Formula, Symmetry, Case, Method, Density of states within about 0.2 eV of the Fermi level [states/eV per atom], Largest spin moment on one atom [μB]
MnCo₈(001), "I4/mmm, No. 139", 6.9 Å thick, PBEsol, 1.199, 3.669